formula	space group	theory	formation energy per atom [eV/atom]
Y$_{3}$TeBr$_{7}$	Cm	r²SCAN+rVV10	-2.03
SrLa4Y3Te8	R-3m	r²SCAN+rVV10	-1.74
Au$_{4}$Zr	I4/m	r²SCAN	-0.45
C$_{20}$H$_{26}$N$_{4}$O$_{6}$	P$\bar{1}$	r²SCAN+rVV10	-0.33